DFT results

Formula; Space group; Case; Theory; Remark; Result
CoYGe; P4/nmm, #129; -; HSE12s; -; average volume per atom 18.1 Å³/atom
Pt9CoMn2; P-3m1, #164; -; optB88-vdW; "not the ground state; doubtful: it includes the strain energy of another functional's geometry"; formation energy per atom -0.21 eV per atom
Al6P5As; P-4m2, #115; uniaxial strain ∥ [001]: +1.6%; DFT-PBEsol; -; "E_strain 1.338 meV atom⁻¹; axial stress under uniaxial loading (tensile positive) 1.335 GPa"
VOs; Pm-3m; -; DFT-PBEsol; -; mean Fermi speed 3.764 10⁵ m/s